First-principles data

Task: estimate the r²SCAN result for the 193Ir Mössbauer spectrum of Ir2Cu3Zn3 (Pmmm).
Answer: δ_IS (Ir, rel. to Ir metal) -0.82 mm/s